Calculated properties

compound, symmetry, method, result
tetragonal BiGaNi5, P4/mmm, DFT-r2SCAN, density of states within about 0.4 eV of the Fermi energy 0.675 states/eV per atom
monoclinic Eu2CN2Cl2, C2/m, DFT-PBEsol, net magnetization 2.00 μB/atom